Calculated properties

PBEsol gives Sb in a dilute Cu–Sb alloy at 250 °C and +1 GPa (remark: positive pressure is hydrostatic tension) a solute relaxation volume (ΔV_rel) of 10.9 Å3 and an attempt frequency ν0 of 3.22 THz.